First-principles data

- ordered SrCu$_{2}$As$_{0.5}$Sb$_{1.5}$ (P$\bar{4}$m2), neutral arsenic on the antimony site (4-fold site), pure-element reservoirs, 30-atom supercell: PBEsol formation energy E$_{f}$ -0.3 eV
- Sr$_{2}$PdNi$_{3}$Sn$_{4}$ (P$\bar{4}$m2), neutral vacant strontium site, pure-element reservoirs, 30-atom supercell: AM05 (remark: doubtful: it includes the strain energy of another functional's geometry) formation energy E$_{f}$ 3.9 eV
- ordered MoSSe$_{0.5}$Te$_{0.5}$ (P3m1), neutral vacant sulfur site (site 2 of 2), pure-element reservoirs, 24-atom supercell: rev-vdW-DF2 formation energy E$_{f}$ 3.6 eV
- Ir$_{3}$PtNi$_{4}$Si$_{8}$ (Pm), neutral native nickel interstitial, pure-element reservoirs, 32-atom supercell: PBEsol formation energy E$_{f}$ 0.3 eV
- Sr$_{2}$YS$_{3}$ (P$\bar{3}$m1), neutral vacant sulfur site (next to 6 Sr), pure-element reservoirs, 24-atom supercell: HSE06 (remark: doubtful: it includes the strain energy of another functional's geometry) formation energy E$_{f}$ 4.9 eV
- Ti$_{2}$CoNi$_{2}$Si$_{4}$ (P$\bar{3}$m1), neutral cobalt on the titanium site, pure-element reservoirs, 36-atom supercell: PBEsol formation energy E$_{f}$ 1.5 eV
- RbZn4P3 (R-3m), neutral O interstitial, 32-atom cell, from the pure elements: r2SCAN+D3(BJ) (remark: doubtful: it includes the strain energy of another functional's geometry) formation energy E$_{f}$ -2.1 eV
- LaRh2P2 (P3221), neutral La vacancy, 30-atom cell, from the pure elements: r2SCAN formation energy E$_{f}$ 3.9 eV